Relaxed structures from a DFT study of Ti on In's site at the In core of the 30° Shockley partial in InP (F-43m)

They can include metastable forms and reference structures, such as a clean host or a free molecule. Learned potentials proposed many of the starting structures, and made any amorphous part.

The defect in the dipole's cell (In287P288Ti, net moment 1 μB), relaxed in r2SCAN:
576
Lattice="22.3452 -20.4671 0.9988 21.172 20.4671 -0.9253 0 0 16.707" pbc="T T T"
P 13.005 9.793 -0.404
In 27.552 7.216 -0.254
P 27.513 9.773 -0.256
In 15.433 10.636 -0.274
In 29.909 10.637 -0.344
P 17.894 6.39 -0.225
P 25.144 6.373 -0.193
In 20.314 7.228 -0.19
P 20.284 9.784 -0.205
In 22.698 10.629 -0.201
P 15.464 13.197 -0.249
P 22.698 13.185 -0.162
In 17.889 14.045 -0.171
In 25.104 14.035 -0.198
In 25.227 3.817 -0.13
P 17.962 16.603 -0.077
P 25.129 16.591 -0.114
In 20.385 17.471 -0.056
In 15.859 0.444 0.035
In 22.941 0.414 0.026
P 13.521 -0.48 0.141
In 28 -2.977 0.238
In 13.549 -3.035 0.294
P 30.528 -7.226 0.393
P 32.972 -3.738 0.369
In 11.175 -6.568 0.483
In 32.947 -6.317 0.485
P 11.226 -4.051 0.494
P 8.737 -7.287 0.62
In 6.346 -3.008 0.738
In 35.41 -2.918 0.848
P 6.393 -0.444 0.873
In 4.059 0.469 0.995
P 42.958 -0.438 1.1
In 40.563 0.426 1.166
P 4.405 3.004 1.246
P 35.605 -0.383 1.273
In 6.857 3.834 1.306
P 6.921 6.391 1.422
In 35.874 3.889 1.482
P 9.976 -0.636 1.632
P 33.431 3.161 1.623
P 35.96 6.438 1.552
In 9.359 7.209 1.618
P 11.892 2.923 1.718
In 31.156 7.254 1.679
P 31.134 9.808 1.718
In 11.794 10.676 1.666
In 14.303 3.828 1.845
P 14.244 6.385 1.765
P 28.763 6.379 1.826
P 16.652 9.789 1.825
In 26.312 10.625 1.838
In 28.83 3.817 1.887
P 21.525 6.377 1.906
In 16.669 7.231 1.853
In 23.937 7.222 1.895
P 23.903 9.779 1.884
In 19.073 10.634 1.882
P 19.09 13.193 1.921
P 26.304 13.182 1.876
In 21.505 14.046 1.936
P 31.267 -0.449 1.985
P 19.185 2.977 1.955
P 26.43 2.966 1.964
In 21.6 3.822 1.971
P 21.564 16.604 2.029
In 23.975 17.469 2.001
P 24.173 -0.443 2.113
In 12.245 0.411 2.146
In 19.347 0.427 2.135
In 26.574 0.412 2.075
In 21.929 -16.618 2.249
P 16.945 -0.426 2.186
P 19.522 -17.481 2.295
P 22.003 -14.06 2.334
In 24.419 -13.21 2.341
In 21.993 -6.393 2.34
P 21.927 -3.838 2.264
In 17.101 -2.98 2.3
In 24.342 -2.993 2.272
In 33.5 0.696 2.325
In 17.192 -13.196 2.394
P 24.444 -10.651 2.372
P 17.198 -10.64 2.424
In 19.606 -9.795 2.374
In 26.864 -9.806 2.417
P 19.581 -7.238 2.358
P 26.856 -7.247 2.386
In 14.749 -6.407 2.446
P 14.707 -3.849 2.409
P 29.235 -3.836 2.359
In 31.655 -2.945 2.396
In 29.278 -6.393 2.461
In 9.963 -3.101 2.477
P 31.726 -10.683 2.562
In 12.373 -9.827 2.56
P 12.355 -7.274 2.606
P 34.162 -7.216 2.601
In 7.532 -6.438 2.716
In 36.596 -6.393 2.827
P 7.56 -3.885 2.776
In 7.824 0.43 2.802
P 36.654 -3.833 2.917
In 39.101 -3.004 3.017
P 2.971 -0.438 3.101
P 39.36 -0.454 3.235
In 0.581 0.436 3.162
In 36.968 0.378 3.34
P 8.134 2.93 3.378
P 37.058 2.966 3.54
In 10.592 3.727 3.746
P 10.584 6.311 3.729
In 34.77 7.269 3.66
In 32.368 3.99 3.805
P 32.342 6.518 3.792
In 13.001 7.216 3.835
P 13.005 9.79 3.773
In 29.929 10.644 3.819
In 27.559 7.233 3.914
P 27.525 9.79 3.916
In 15.43 10.641 3.903
P 15.453 13.205 3.929
P 15.527 2.972 3.971
P 30.028 2.967 3.973
In 17.955 3.819 4.029
In 25.221 3.822 4.043
P 17.888 6.376 3.953
P 25.153 6.378 3.98
In 20.308 7.223 3.989
P 20.286 9.781 3.971
In 22.701 10.633 3.976
P 22.714 13.193 4.013
In 17.879 14.045 4.011
In 25.123 14.051 3.978
In 30.119 0.388 4.109
P 22.817 2.971 4.068
P 17.94 16.602 4.112
P 25.189 16.614 4.06
In 20.361 17.466 4.126
P 27.73 -0.453 4.202
P 20.582 -0.437 4.21
In 15.66 0.427 4.237
In 22.976 0.419 4.192
P 23.126 -17.473 4.335
In 25.547 -16.611 4.341
In 20.72 -2.989 4.347
In 18.288 -16.628 4.381
P 25.626 -14.055 4.434
In 20.79 -13.21 4.427
P 23.206 -7.244 4.436
In 18.376 -6.394 4.449
P 18.317 -3.839 4.381
P 25.563 -3.847 4.38
In 27.983 -2.995 4.421
P 13.221 -0.435 4.371
P 18.382 -14.065 4.469
In 28.051 -13.208 4.501
P 20.809 -10.65 4.461
P 28.09 -10.646 4.517
In 15.999 -9.799 4.524
In 23.224 -9.801 4.456
P 15.974 -7.247 4.518
In 25.626 -6.403 4.463
P 32.988 -3.73 4.544
In 13.475 -2.987 4.476
P 13.6 -10.655 4.618
In 30.517 -9.795 4.63
P 30.532 -7.222 4.569
In 11.113 -6.362 4.668
In 32.951 -6.312 4.661
P 11.057 -3.769 4.688
P 8.734 -7.266 4.79
In 6.433 -2.999 4.906
In 35.453 -2.967 5.019
P 6.736 -0.439 4.995
In 4.29 0.428 5.136
In 33.588 0.667 5.129
P 42.875 -0.441 5.291
In 40.484 0.43 5.369
P 4.443 2.983 5.411
P 35.831 -0.466 5.477
In 6.881 3.818 5.463
P 6.932 6.38 5.584
In 35.945 3.9 5.666
P 35.975 6.448 5.736
In 9.363 7.208 5.786
In 11.794 10.677 5.841
P 11.842 2.889 5.926
P 33.558 3.114 5.863
P 14.23 6.363 5.947
In 31.135 7.301 5.897
P 31.127 9.844 5.909
In 14.275 3.798 6.034
In 28.811 3.833 6.038
P 28.755 6.392 6.001
In 16.658 7.22 6.029
P 16.648 9.781 5.998
In 26.312 10.619 6.014
P 19.192 2.977 6.13
P 26.416 2.969 6.139
In 21.605 3.822 6.148
P 21.528 6.376 6.081
In 23.94 7.22 6.069
P 23.903 9.776 6.06
In 19.071 10.628 6.057
P 19.093 13.187 6.092
P 26.299 13.174 6.057
In 21.508 14.044 6.107
P 31.47 -0.38 6.182
P 21.572 16.604 6.193
In 23.982 17.478 6.158
P 16.968 -0.435 6.283
P 24.149 -0.445 6.306
In 19.363 0.427 6.271
In 26.54 0.415 6.277
In 21.908 -16.615 6.423
P 19.494 -17.477 6.461
P 21.996 -14.057 6.51
In 24.41 -13.2 6.518
P 24.444 -10.642 6.547
P 19.58 -7.235 6.543
In 21.992 -6.393 6.521
P 14.709 -3.856 6.535
P 21.924 -3.838 6.45
P 29.259 -3.815 6.532
In 17.101 -2.987 6.456
In 24.338 -2.995 6.454
In 17.204 -13.187 6.571
P 17.202 -10.633 6.609
In 19.61 -9.791 6.556
In 26.867 -9.797 6.597
P 26.865 -7.236 6.562
In 14.757 -6.411 6.604
In 29.29 -6.377 6.637
In 31.681 -2.905 6.57
In 12.103 0.405 6.566
P 31.728 -10.684 6.736
In 12.374 -9.824 6.699
P 12.359 -7.275 6.697
P 34.16 -7.216 6.778
In 7.528 -6.456 6.9
In 9.927 -3.1 6.916
In 36.593 -6.397 7.018
P 7.529 -3.907 6.995
P 36.642 -3.839 7.127
In 39.082 -2.991 7.207
P 3.002 -0.426 7.189
In 7.68 0.447 7.229
In 0.605 0.437 7.277
P 39.302 -0.439 7.46
In 36.909 0.456 7.602
P 8.09 2.966 7.58
P 9.932 -0.626 7.741
P 37.094 3.011 7.749
In 34.76 7.285 7.837
In 10.56 3.747 7.942
P 10.575 6.326 7.908
P 13.005 9.793 7.949
In 32.358 3.915 7.954
P 32.35 6.466 7.958
In 12.996 7.22 8.012
In 29.907 10.644 8.011
P 15.558 2.979 8.145
P 29.997 3.003 8.136
P 17.896 6.39 8.129
In 27.55 7.218 8.1
P 20.285 9.783 8.149
P 27.513 9.775 8.097
In 15.434 10.635 8.08
P 15.464 13.197 8.106
In 30.183 0.456 8.216
In 17.973 3.839 8.202
In 25.22 3.818 8.227
P 25.143 6.373 8.161
In 20.316 7.228 8.165
In 22.7 10.627 8.153
P 22.699 13.185 8.192
In 17.889 14.044 8.183
In 25.106 14.034 8.155
P 25.129 16.59 8.239
P 27.789 -0.434 8.348
P 22.813 2.967 8.25
P 17.962 16.602 8.276
In 20.386 17.471 8.298
P 20.535 -0.431 8.395
In 15.859 0.445 8.389
In 22.941 0.414 8.38
P 23.13 -17.473 8.495
In 25.554 -16.614 8.497
In 20.702 -2.983 8.525
P 13.522 -0.478 8.495
In 18.325 -16.617 8.577
P 18.391 -14.056 8.65
P 25.629 -14.057 8.598
In 20.797 -13.204 8.608
P 20.818 -10.645 8.639
In 23.231 -9.797 8.636
P 23.215 -7.239 8.613
In 18.363 -6.388 8.628
In 25.633 -6.394 8.639
P 18.294 -3.831 8.56
P 25.577 -3.837 8.554
In 13.549 -3.034 8.648
In 27.997 -2.979 8.59
In 28.058 -13.221 8.668
P 28.09 -10.656 8.691
In 15.984 -9.792 8.703
P 15.955 -7.235 8.7
P 30.528 -7.227 8.746
P 32.973 -3.74 8.723
P 13.574 -10.625 8.797
In 30.516 -9.8 8.805
In 11.176 -6.566 8.837
In 32.947 -6.319 8.838
P 11.227 -4.049 8.848
P 8.736 -7.282 8.973
In 6.347 -3.01 9.091
In 35.411 -2.923 9.204
P 6.393 -0.445 9.225
In 4.059 0.469 9.347
P 42.958 -0.438 9.453
In 40.563 0.426 9.519
P 35.612 -0.389 9.637
P 4.404 3.004 9.597
In 6.856 3.834 9.658
P 6.92 6.391 9.775
In 35.928 3.894 9.861
P 35.969 6.444 9.907
P 9.976 -0.635 9.984
P 33.521 3.146 10.045
In 9.358 7.208 9.971
In 11.794 10.676 10.019
P 11.892 2.923 10.072
P 14.244 6.385 10.118
In 31.144 7.289 10.056
P 31.13 9.835 10.082
In 14.303 3.828 10.199
P 28.762 6.387 10.183
In 16.669 7.231 10.207
P 16.653 9.789 10.179
P 23.905 9.778 10.239
In 19.074 10.634 10.236
In 26.314 10.624 10.195
P 26.305 13.181 10.23
P 31.268 -0.45 10.342
P 19.19 2.979 10.312
P 26.432 2.969 10.319
In 21.607 3.822 10.332
In 28.83 3.827 10.252
P 21.527 6.377 10.261
In 23.94 7.221 10.252
P 19.091 13.192 10.274
In 21.506 14.045 10.289
In 26.579 0.415 10.429
P 21.565 16.603 10.383
In 23.976 17.469 10.354
P 16.947 -0.424 10.54
P 24.177 -0.441 10.465
In 12.245 0.411 10.499
In 19.348 0.429 10.49
P 19.525 -17.481 10.647
In 21.932 -16.618 10.601
P 21.929 -3.835 10.617
In 24.343 -2.991 10.625
P 22.004 -14.06 10.687
In 17.2 -13.189 10.748
In 24.42 -13.209 10.694
P 24.444 -10.65 10.725
In 19.61 -9.791 10.728
P 19.583 -7.235 10.711
P 26.856 -7.246 10.74
In 21.995 -6.39 10.693
P 29.233 -3.836 10.712
In 17.102 -2.978 10.654
In 33.504 0.683 10.679
P 17.202 -10.635 10.778
In 26.865 -9.805 10.771
In 14.752 -6.403 10.801
In 29.278 -6.393 10.815
P 14.709 -3.845 10.763
In 9.963 -3.1 10.831
In 31.653 -2.949 10.75
P 31.726 -10.683 10.916
In 12.375 -9.818 10.918
P 12.356 -7.267 10.961
P 34.162 -7.216 10.955
In 7.533 -6.438 11.071
P 7.56 -3.885 11.13
In 36.596 -6.393 11.182
In 7.823 0.43 11.155
P 36.654 -3.833 11.275
In 39.103 -3.006 11.371
P 2.972 -0.438 11.454
In 0.583 0.437 11.514
P 39.367 -0.457 11.591
In 36.977 0.378 11.703
P 8.133 2.93 11.731
P 37.096 2.962 11.912
In 34.774 7.27 12.015
In 10.591 3.727 12.099
P 10.584 6.311 12.082
P 32.344 6.523 12.148
P 13.005 9.79 12.127
In 32.382 3.994 12.171
In 13 7.216 12.189
In 29.928 10.651 12.187
P 15.527 2.973 12.325
P 30.042 2.969 12.326
P 17.888 6.377 12.307
P 25.156 6.378 12.338
In 20.309 7.224 12.343
In 27.562 7.233 12.278
P 20.286 9.782 12.325
P 27.526 9.79 12.274
In 15.43 10.641 12.257
In 22.701 10.633 12.33
P 15.453 13.204 12.283
In 25.124 14.051 12.332
P 22.833 2.974 12.428
In 17.956 3.82 12.383
In 25.243 3.822 12.411
P 22.714 13.193 12.367
In 17.879 14.044 12.364
P 25.19 16.614 12.414
In 22.98 0.421 12.546
In 30.123 0.389 12.47
P 17.942 16.601 12.466
In 20.362 17.465 12.48
P 27.733 -0.451 12.556
P 20.585 -0.434 12.563
In 15.661 0.428 12.591
P 23.127 -17.473 12.688
In 18.316 -16.625 12.746
In 25.548 -16.611 12.694
P 18.319 -3.837 12.735
P 25.564 -3.845 12.733
In 20.722 -2.986 12.701
P 13.221 -0.434 12.725
P 18.388 -14.062 12.823
P 25.627 -14.054 12.787
In 20.796 -13.207 12.781
P 20.812 -10.647 12.815
In 23.226 -9.799 12.81
P 23.207 -7.241 12.79
In 18.378 -6.392 12.803
In 25.627 -6.4 12.817
In 13.475 -2.986 12.83
In 27.984 -2.993 12.775
In 28.052 -13.208 12.855
P 28.09 -10.645 12.871
In 16.001 -9.797 12.878
P 15.975 -7.245 12.872
P 30.532 -7.221 12.923
P 32.987 -3.727 12.899
P 13.603 -10.653 12.972
In 30.518 -9.794 12.984
In 11.113 -6.359 13.024
In 32.952 -6.31 13.014
P 11.057 -3.767 13.042
P 8.733 -7.26 13.151
In 6.433 -2.999 13.26
P 6.736 -0.439 13.349
In 35.45 -2.958 13.374
In 4.291 0.429 13.49
In 33.583 0.698 13.486
P 42.88 -0.442 13.644
In 40.49 0.43 13.724
P 35.823 -0.455 13.834
P 4.443 2.983 13.765
In 6.881 3.818 13.817
P 6.932 6.38 13.938
In 35.949 3.896 14.015
P 35.979 6.445 14.089
In 9.363 7.209 14.14
In 11.794 10.678 14.194
P 11.841 2.889 14.279
P 33.544 3.156 14.273
P 14.229 6.363 14.3
In 31.154 7.288 14.272
P 31.132 9.833 14.267
In 14.274 3.798 14.387
In 28.869 3.832 14.423
P 21.528 6.377 14.435
P 28.766 6.391 14.36
In 16.657 7.22 14.382
In 23.94 7.22 14.424
P 16.648 9.781 14.352
P 23.902 9.776 14.414
In 19.07 10.628 14.41
In 26.311 10.619 14.37
P 19.093 13.187 14.446
P 26.298 13.174 14.412
P 31.473 -0.371 14.542
P 19.194 2.977 14.483
P 26.46 2.975 14.505
In 21.607 3.822 14.502
In 21.508 14.045 14.461
P 21.572 16.604 14.547
In 23.982 17.478 14.511
P 16.969 -0.435 14.636
In 19.364 0.427 14.624
In 26.545 0.418 14.633
P 24.153 -0.441 14.659
P 19.508 -17.478 14.827
In 21.918 -16.614 14.782
P 21.927 -3.836 14.804
In 17.102 -2.987 14.81
In 24.34 -2.992 14.808
P 21.998 -14.056 14.865
In 17.206 -13.188 14.925
In 24.412 -13.198 14.872
P 24.445 -10.641 14.901
In 19.611 -9.791 14.909
P 19.581 -7.235 14.896
P 26.866 -7.234 14.916
In 21.993 -6.391 14.875
P 14.71 -3.856 14.889
P 29.261 -3.812 14.885
In 31.682 -2.896 14.924
In 12.102 0.405 14.92
P 17.203 -10.634 14.962
In 26.868 -9.795 14.951
In 14.757 -6.412 14.958
In 29.291 -6.375 14.991
P 31.728 -10.684 15.09
In 12.375 -9.824 15.052
P 12.359 -7.275 15.051
P 34.159 -7.215 15.131
In 7.527 -6.453 15.259
In 9.926 -3.1 15.271
In 36.592 -6.394 15.371
P 7.528 -3.905 15.351
P 36.642 -3.836 15.479
P 3.003 -0.426 15.543
In 39.083 -2.991 15.56
In 0.606 0.437 15.631
In 7.68 0.447 15.583
P 39.307 -0.439 15.812
P 8.09 2.966 15.934
In 36.915 0.456 15.954
P 9.932 -0.626 16.096
P 37.091 3.01 16.104
In 34.744 7.27 16.186
In 10.56 3.748 16.296
Ti 32.38 3.893 16.291
P 10.575 6.326 16.261
P 32.363 6.355 16.303
In 12.996 7.221 16.365
P 15.556 2.978 16.497
P 30.107 3.023 16.525
In 30.178 0.467 16.574
P 22.818 2.968 16.601
In 17.97 3.838 16.553
P 20.535 -0.432 16.749
P 27.786 -0.433 16.704
P 23.134 -17.473 16.854
In 18.322 -16.617 16.933
In 25.557 -16.614 16.853
P 18.294 -3.833 16.914
P 25.579 -3.836 16.908
In 20.701 -2.984 16.878
P 18.39 -14.057 17.004
P 25.63 -14.057 16.953
In 20.797 -13.204 16.962
In 28.059 -13.221 17.021
P 28.091 -10.655 17.045
P 20.817 -10.646 16.993
In 23.23 -9.797 16.989
P 23.215 -7.239 16.966
In 18.361 -6.391 16.982
In 25.634 -6.393 16.992
P 13.571 -10.637 17.147
In 15.981 -9.799 17.055
P 15.953 -7.241 17.053
In 30.517 -9.799 17.159
